Computed values

Calculations on Bi3MoO7 (bismuth molybdenum oxide) (C2) with r²SCAN+U shifted to the HSE06 gap yield a long-wavelength refractive index of 2.56, an electronic part of the relative permittivity (ε_el) of 6.54, a n(589 nm) of 2.94, an optical birefringence (λ → ∞) of 0.087, a Δn(589 nm) of 0.389 and a direct absorption edge (α = 1 μm⁻¹) of 2.14 eV.

With r²SCAN+rVV10 shifted to the HSE06 gap, we obtain for Zn2O2F4 (C2/m) a long-wavelength refractive index of 1.47, an electronic part of the relative permittivity (ε_el) of 2.17, a n(589 nm) of 1.48, an optical birefringence (λ → ∞) of 0.063, a Δn(589 nm) of 0.065 and a V_d of 64.

With r²SCAN+U shifted to the HSE06 gap, we obtain for Mn2CrNpO8 (manganese chromium neptunium oxide) (Cmm2) a long-wavelength refractive index of 2.64, an electronic part of the relative permittivity (ε_el) of 6.97, a n(589 nm) of 2.69, an optical birefringence (λ → ∞) of 0.261, a Δn(589 nm) of 0.437 and a direct absorption edge (α = 1 μm⁻¹) of 2.00 eV.

With r²SCAN+rVV10 shifted to the HSE06 gap, we obtain for Rb2NpI2Cl4 (C2/m) a long-wavelength refractive index of 1.80, an electronic part of the relative permittivity (ε_el) of 3.23, a n(589 nm) of 1.85, an optical birefringence (λ → ∞) of 0.094, a Δn(589 nm) of 0.122 and a V_d of 20.

Calculations on OsBaO4I (C2/m) with r²SCAN+rVV10 shifted to the HSE06 gap yield a long-wavelength refractive index of 2.13, an electronic part of the relative permittivity (ε_el) of 4.55, a n(589 nm) of 2.42, an optical birefringence (λ → ∞) of 0.165, a Δn(589 nm) of 0.486 and a direct absorption edge (α = 1 μm⁻¹) of 1.73 eV.

With r²SCAN shifted to the HSE06 gap, we obtain for Tl2CeUO6 (thallium cerium uranium oxide) (Fm-3m) a long-wavelength refractive index of 2.39, an electronic part of the relative permittivity (ε_el) of 5.70, a n(589 nm) of 2.52, a direct absorption edge (α = 1 μm⁻¹) of 3.01 eV, a theoretical absorption onset relative to the band gap of 0.27 eV and a direct absorption edge (α = 10 μm⁻¹) of 3.66 eV.

Calculations on KPmTe4 (potassium promethium telluride) (P4/nbm) with r²SCAN+rVV10 shifted to the HSE06 gap yield a long-wavelength refractive index of 3.03, an electronic part of the relative permittivity (ε_el) of 9.16, a n(589 nm) of 4.14, an optical birefringence (λ → ∞) of 0.860, a Δn(589 nm) of 2.065 and a direct absorption edge (α = 1 μm⁻¹) of 1.87 eV.

With r²SCAN+rVV10 shifted to the HSE06 gap, we obtain for MnAu2(CN)8·8H2O (P-1) a long-wavelength refractive index of 1.61, an electronic part of the relative permittivity (ε_el) of 2.58, a n(589 nm) of 1.63, an optical birefringence (λ → ∞) of 0.210, a Δn(589 nm) of 0.228 and a V_d of 37.

With r²SCAN+rVV10 shifted to the HSE06 gap, we obtain for RbLi2NbS4 (rubidium lithium niobium sulfide) (I-42m) a long-wavelength refractive index of 2.22, an electronic part of the relative permittivity (ε_el) of 4.91, a n(589 nm) of 2.37, an optical birefringence (λ → ∞) of 0.026, a Δn(589 nm) of 0.043 and a V_d of 9.3.

Calculations on K2Bi2SnSe6 (potassium bismuth tin selenide) (P-31m) with r²SCAN+rVV10 shifted to the HSE06 gap yield a long-wavelength refractive index of 2.90, an electronic part of the relative permittivity (ε_el) of 8.39, a n(589 nm) of 3.42, an optical birefringence (λ → ∞) of 0.368, a Δn(589 nm) of 0.731 and a direct absorption edge (α = 1 μm⁻¹) of 1.81 eV.

Calculations on LiAgCuF6 (lithium silver copper fluoride) (C2/c) with r²SCAN shifted to the HSE06 gap yield a long-wavelength refractive index of 1.96, an electronic part of the relative permittivity (ε_el) of 3.84, a n(589 nm) of 2.18, an optical birefringence (λ → ∞) of 0.167, a Δn(589 nm) of 0.251 and a direct absorption edge (α = 1 μm⁻¹) of 2.75 eV.

Calculations on MgFeCl5 (C2/c) with r²SCAN+U+rVV10 shifted to the HSE06 gap yield a long-wavelength refractive index of 1.81, an electronic part of the relative permittivity (ε_el) of 3.28, a n(589 nm) of 1.90, an optical birefringence (λ → ∞) of 0.039, a Δn(589 nm) of 0.052 and a V_d of 10.